compound	system	theory	remark	Ti 2p3/2 core-level shift with respect to the substrate line [eV]
clean rutile TiO2(110) surface	surface Ti atom (bonded to 5 O, and to F of the adsorbate; 1.2 Å below the adsorbate-free surface's top heavy atom; one of 2 alike) beside reacted MoF6 (split into F4MoO (with O from the slab, on O and Ti) and 2 × F (on Ti)), adsorbed at an areal density of 0.87/nm²	HSE06 ΔSCF on r2SCAN+rVV10 geometries	its lab check passed, but had no case like this; other products may be lower; less sure for a transition metal in a compound	-0.07